DFT results

crystal	space group	case	theory	remark	result
dissociative electron attachment to gas-phase AsFBr2 yielding F⁻ and AsBr2	-	-	PBE0-D3(BJ)//ωB97X-D3(BJ)	not checked against measurements	thermochemical threshold at 0 K 1.07 eV
bare Cu(111)	-	reaction HfCp2Me2 → HfC11H13* + CH3* (HfCp2Me2 = bis(cyclopentadienyl)dimethylhafnium), 0.88 nm² cell	RPBE//r²SCAN+rVV10	r2SCAN+rVV10 missed its lab check on barriers; from a constrained structure, not a true saddle	barrier height measured from the adsorbed state 1.59 eV; saddle-point energy relative to the isolated reactants 2.03 eV
*SiHI3 → *SiHI2 + *I on TaSi2(10-12) (Si-terminated)	-	-	harmonic transition-state theory on RPBE//rev-vdW-DF2	the reactant is unbound in this method, so this means little	log10 of the rate constant of the forward reaction in s⁻¹ at 200 °C 9.7; log10 of the rate constant of the forward reaction in s⁻¹ at 300 °C 10.1; log10 of the rate constant of the forward reaction in s⁻¹ at 400 °C 10.5
LuAgSn	P-62m, No. 189	relaxed using the r2SCAN functional	LAK	-	areal ballistic conductance for transport normal to the (0001) plane 0.136 ×10¹⁵ S/m²; areal ballistic conductance for transport normal to the (10-10) plane 0.0840 ×10¹⁵ S/m²; areal ballistic conductance for transport normal to the (11-20) plane 0.0817 ×10¹⁵ S/m²; areal ballistic conductance for transport normal to the (10-11) plane 0.125 ×10¹⁵ S/m²
Mo3Ir surface alloy on Mo(110), confined to the top layer	-	-	RPBE	the added element's arrangement is assumed	work function Φ 4.44 eV
Cl substituting for one Ru atom at a depth of 2.3 Å in Ru(10-11)	-	-	rev-vdW-DF2	this method missed its lab check on pure metals	formation energy of substitutional Cl on the Ru site relative to HCl(g) − 1/2 H2(g) and Ru(s) 4.48 eV; impurity segregation energy, E(this site) − E(same site type 4.4 Å deep) 0.17 eV
the gas-phase dissociative electron attachment e⁻ + InMe2(O2CH) → InMe(O2CH) + CH3⁻	-	-	r²SCAN-D4//ωB97X-D3(BJ)	not checked against measurements	thermochemical threshold at 0 K 2.62 eV
antipolar orthorhombic (Pbca) ZrO2 with Ce on 6.25% of the cation sites	-	clamped to the polar phase's (001) plane at 0% biaxial strain, in its own lowest orientation, one quasi-random Zr30Ce2O64 cell	DFT (r2SCAN)	not checked against measurements	shortest pseudocubic lattice parameter 5.076 Å; intermediate pseudocubic lattice parameter 5.098 Å; longest pseudocubic lattice parameter 5.305 Å